Computed values

Q: What does r2SCAN+rVV10 give for the band of the Ru-C stretch of CH bonded to two C and Ru (the higher in wavenumber of 2 such; 2 modes per cell) at the reacting site before the step O-H* + O-Ru(EtCp)* → (O)2Ru* + EtCpH (earlier: Ru(EtCp)(dmpd) binds at O-H and loses dmpd as Hdmpd; dmpd = 2,4-dimethylpentadienyl) on amorphous SiO2 with 4.1 OH per nm² (1.5 nm² cell) (remark: not checked against measurements; one small patch, and a learned potential made the glass; less sure, as it couples to atoms that were held)?
A: The infrared intensity (per cell, field normal to the surface) is 3.6 km/mol.

Q: What does r2SCAN meta-GGA give for an O atom (bonded to 2 Ga and 1 Zn; 2.75 Å from the defect) at an O vacancy holding one H (charge +1; as H on metal; the missing O was bonded to 1 Ga and 2 Zn; nearest metals Ga at 1.7 Å, Zn at 2.0 Å, Zn at 2.1 Å, Ga at 3.0 Å and Zn at 3.4 Å) in amorphous ternary oxide containing gallium and zinc in a mole ratio of 1 to 2 (remark: not checked against measurements; a learned potential made the glass; without the cell's charged background, about 0.2 eV higher per unit of positive charge; with the core hole its sign may differ)?
A: The initial-state O 1s binding-energy shift (relative to its element's mean in the defect-free film) is 0.18 eV and the initial-state O 1s binding-energy shift (relative to the same atom without the defect) is 0.10 eV.